ZrNbMn₂ (P4/mmm, tetragonal); r2SCAN; Zr 4d projected DOS at the Fermi level (states/eV per Zr atom): 0.92; Nb 4d projected DOS at the Fermi level (states/eV per Nb atom): 0.78; Mn 3d projected DOS at the Fermi level (states/eV per Mn atom): 0.63
SrSc₄Zn₅ (P4/mmm, tetragonal); r2SCAN; Sr 4d projected DOS at the Fermi level (states/eV per Sr atom): 0.58; Sc 3d projected DOS at the Fermi level (states/eV per Sc atom): 1.16; Zn 3d projected DOS at the Fermi level (states/eV per Zn atom): 0.016
La₃PdC (C2/m, monoclinic); r2SCAN; La 5d projected DOS at the Fermi level (states/eV per La atom): 1.01; La 4f projected DOS at the Fermi level (states/eV per La atom): 0.087; Pd 4d projected DOS at the Fermi level (states/eV per Pd atom): 0.17; C 2p projected DOS at the Fermi level (states/eV per C atom): 0.18
Hf₄W₂Al₃C₃ (C2/c, monoclinic); r2SCAN; Hf 5d projected DOS at the Fermi level (states/eV per Hf atom): 0.41; W 5d projected DOS at the Fermi level (states/eV per W atom): 0.56; Al 3p projected DOS at the Fermi level (states/eV per Al atom): 0.12; C 2p projected DOS at the Fermi level (states/eV per C atom): 0.070
CaPdAg₃ (P2₁/m, monoclinic); r2SCAN; Ca 3d projected DOS at the Fermi level (states/eV per Ca atom): 0.38; Pd 4d projected DOS at the Fermi level (states/eV per Pd atom): 0.16; Ag 4d projected DOS at the Fermi level (states/eV per Ag atom): 0.033
La2TaIr4Ge3 (P-4m2); r2SCAN; La 5d projected DOS at the Fermi level (states/eV per La atom): 0.81; La 4f projected DOS at the Fermi level (states/eV per La atom): 0.11; Ta 5d projected DOS at the Fermi level (states/eV per Ta atom): 1.59; Ir 5d projected DOS at the Fermi level (states/eV per Ir atom): 0.37; Ge 4s projected DOS at the Fermi level (states/eV per Ge atom): 0.034; Ge 4p projected DOS at the Fermi level (states/eV per Ge atom): 0.28
Sc₄RhPdGa₂ (R3̄m, rhombohedral); r2SCAN; Sc 3d projected DOS at the Fermi level (states/eV per Sc atom): 0.53; Rh 4d projected DOS at the Fermi level (states/eV per Rh atom): 0.57; Pd 4d projected DOS at the Fermi level (states/eV per Pd atom): 0.28; Ga 4s projected DOS at the Fermi level (states/eV per Ga atom): 0.034; Ga 4p projected DOS at the Fermi level (states/eV per Ga atom): 0.44
La₂FeC (Immm, orthorhombic); r2SCAN+rVV10; La 5d projected DOS at the Fermi level (states/eV per La atom): 0.59; La 4f projected DOS at the Fermi level (states/eV per La atom): 0.056; Fe 3d projected DOS at the Fermi level (states/eV per Fe atom): 0.35; C 2p projected DOS at the Fermi level (states/eV per C atom): 0.15
CuMn2S4 (Fd-3m); r2SCAN; Cu 3d projected DOS at the Fermi level (states/eV per Cu atom): 0.19; Mn 3d projected DOS at the Fermi level (states/eV per Mn atom): 0.43; S 3p projected DOS at the Fermi level (states/eV per S atom): 0.35
Rh₂FeSi (I4/mmm, tetragonal); r2SCAN; Rh 4d projected DOS at the Fermi level (states/eV per Rh atom): 0.22; Fe 3d projected DOS at the Fermi level (states/eV per Fe atom): 0.35; Si 3p projected DOS at the Fermi level (states/eV per Si atom): 0.16
ScZrPd₃ (C2/m, monoclinic); r2SCAN; Sc 3d projected DOS at the Fermi level (states/eV per Sc atom): 0.43; Zr 4d projected DOS at the Fermi level (states/eV per Zr atom): 0.98; Pd 4d projected DOS at the Fermi level (states/eV per Pd atom): 0.14
YFe₄Al₈ (I4/mmm, tetragonal); r2SCAN; Y 4d projected DOS at the Fermi level (states/eV per Y atom): 0.53; Fe 3d projected DOS at the Fermi level (states/eV per Fe atom): 0.90; Al 3p projected DOS at the Fermi level (states/eV per Al atom): 0.19
CoNi₉Cu₂ (P4/mmm, tetragonal); r2SCAN; Co 3d projected DOS at the Fermi level (states/eV per Co atom): 1.16; Ni 3d projected DOS at the Fermi level (states/eV per Ni atom): 0.83; Cu 3d projected DOS at the Fermi level (states/eV per Cu atom): 0.27
V₃Mn (Pm3̄n, cubic); r2SCAN; V 3d projected DOS at the Fermi level (states/eV per V atom): 0.86; Mn 3d projected DOS at the Fermi level (states/eV per Mn atom): 1.27
SrNiPdIn₅ (Imm2, orthorhombic); r2SCAN; Sr 4d projected DOS at the Fermi level (states/eV per Sr atom): 0.25; Ni 3d projected DOS at the Fermi level (states/eV per Ni atom): 0.38; Pd 4d projected DOS at the Fermi level (states/eV per Pd atom): 0.14; In 5s projected DOS at the Fermi level (states/eV per In atom): 0.041; In 5p projected DOS at the Fermi level (states/eV per In atom): 0.24
HfMn₄P₂ (P4₂/mnm, tetragonal); r2SCAN; Hf 5d projected DOS at the Fermi level (states/eV per Hf atom): 0.46; Mn 3d projected DOS at the Fermi level (states/eV per Mn atom): 1.01; P 3p projected DOS at the Fermi level (states/eV per P atom): 0.098
TiPd₈Al₂ (Immm, orthorhombic); r2SCAN; Ti 3d projected DOS at the Fermi level (states/eV per Ti atom): 1.06; Pd 4d projected DOS at the Fermi level (states/eV per Pd atom): 0.21; Al 3p projected DOS at the Fermi level (states/eV per Al atom): 0.36
MgZr₂ (Cmcm, orthorhombic); r2SCAN; Zr 4d projected DOS at the Fermi level (states/eV per Zr atom): 0.82
AgCuO2 (P2/m); r2SCAN+U; Ag 4d projected DOS at the Fermi level (states/eV per Ag atom): 0.46; Cu 3d projected DOS at the Fermi level (states/eV per Cu atom): 0.091; O 2p projected DOS at the Fermi level (states/eV per O atom): 0.38
Pd9InBi2 (P4/mmm); r2SCAN; Pd 4d projected DOS at the Fermi level (states/eV per Pd atom): 0.23; In 5s projected DOS at the Fermi level (states/eV per In atom): 0.041; In 5p projected DOS at the Fermi level (states/eV per In atom): 0.17; Bi 6s projected DOS at the Fermi level (states/eV per Bi atom): 0.040; Bi 6p projected DOS at the Fermi level (states/eV per Bi atom): 0.50
CaYMn₂O₆ (Pmn2₁, orthorhombic); r2SCAN+U; Ca 3d projected DOS at the Fermi level (states/eV per Ca atom): 0.007; Y 4d projected DOS at the Fermi level (states/eV per Y atom): 0.016; Mn 3d projected DOS at the Fermi level (states/eV per Mn atom): 0.38; O 2p projected DOS at the Fermi level (states/eV per O atom): 0.092
PtSnGe (F4̄3m, cubic); r2SCAN; Pt 5d projected DOS at the Fermi level (states/eV per Pt atom): 0.23; Sn 5s projected DOS at the Fermi level (states/eV per Sn atom): 0.12; Sn 5p projected DOS at the Fermi level (states/eV per Sn atom): 0.23; Ge 4s projected DOS at the Fermi level (states/eV per Ge atom): 0.094; Ge 4p projected DOS at the Fermi level (states/eV per Ge atom): 0.26
Sc3CuGa3Ge2 (P-62m); r2SCAN; Sc 3d projected DOS at the Fermi level (states/eV per Sc atom): 0.69; Cu 3d projected DOS at the Fermi level (states/eV per Cu atom): 0.14; Ga 4s projected DOS at the Fermi level (states/eV per Ga atom): 0.057; Ga 4p projected DOS at the Fermi level (states/eV per Ga atom): 0.18; Ge 4s projected DOS at the Fermi level (states/eV per Ge atom): 0.018; Ge 4p projected DOS at the Fermi level (states/eV per Ge atom): 0.20
LiSr₂PtO₆ (P2₁/c, monoclinic); r2SCAN; Sr 4d projected DOS at the Fermi level (states/eV per Sr atom): 0.012; Pt 5d projected DOS at the Fermi level (states/eV per Pt atom): 0.11; O 2p projected DOS at the Fermi level (states/eV per O atom): 0.12
Sr6Au5P (Immm); r2SCAN; Sr 4d projected DOS at the Fermi level (states/eV per Sr atom): 0.57; Au 5d projected DOS at the Fermi level (states/eV per Au atom): 0.032; P 3p projected DOS at the Fermi level (states/eV per P atom): 0.18
Pd₈AlGe₂ (Immm, orthorhombic); r2SCAN; Pd 4d projected DOS at the Fermi level (states/eV per Pd atom): 0.21; Al 3p projected DOS at the Fermi level (states/eV per Al atom): 0.26; Ge 4s projected DOS at the Fermi level (states/eV per Ge atom): 0.061; Ge 4p projected DOS at the Fermi level (states/eV per Ge atom): 0.32
InGa₁₂Al₆ (R3̄m, rhombohedral); r2SCAN; In 5s projected DOS at the Fermi level (states/eV per In atom): 0.098; In 5p projected DOS at the Fermi level (states/eV per In atom): 0.40; Ga 4s projected DOS at the Fermi level (states/eV per Ga atom): 0.080; Ga 4p projected DOS at the Fermi level (states/eV per Ga atom): 0.27; Al 3p projected DOS at the Fermi level (states/eV per Al atom): 0.18
Ca6Mg2Ir (Fm-3m); r2SCAN; Ca 3d projected DOS at the Fermi level (states/eV per Ca atom): 0.46; Ir 5d projected DOS at the Fermi level (states/eV per Ir atom): 0.14
Cu2Cr3SbS8 (R-3m); r2SCAN; Cu 3d projected DOS at the Fermi level (states/eV per Cu atom): 0.054; Cr 3d projected DOS at the Fermi level (states/eV per Cr atom): 0.006; Sb 5s projected DOS at the Fermi level (states/eV per Sb atom): 0.004; Sb 5p projected DOS at the Fermi level (states/eV per Sb atom): 0.001; S 3p projected DOS at the Fermi level (states/eV per S atom): 0.027
LiLa₂Pt₄Si₃ (P4̄m2, tetragonal); r2SCAN; La 5d projected DOS at the Fermi level (states/eV per La atom): 0.61; La 4f projected DOS at the Fermi level (states/eV per La atom): 0.072; Pt 5d projected DOS at the Fermi level (states/eV per Pt atom): 0.30; Si 3p projected DOS at the Fermi level (states/eV per Si atom): 0.37
BaBi₂ (P2₁/m, monoclinic); r2SCAN+rVV10; Ba 5d projected DOS at the Fermi level (states/eV per Ba atom): 0.057; Bi 6s projected DOS at the Fermi level (states/eV per Bi atom): 0.009; Bi 6p projected DOS at the Fermi level (states/eV per Bi atom): 0.13
Ti2Ni3Ir3 (Pmmm); r2SCAN; Ti 3d projected DOS at the Fermi level (states/eV per Ti atom): 0.20; Ni 3d projected DOS at the Fermi level (states/eV per Ni atom): 0.61; Ir 5d projected DOS at the Fermi level (states/eV per Ir atom): 0.56